When TiNbRu3Al [No. 38] is calculated with LDA (remark: doubtful: it includes the strain energy of another functional's geometry), the enthalpy of formation is -0.63 eV per atom.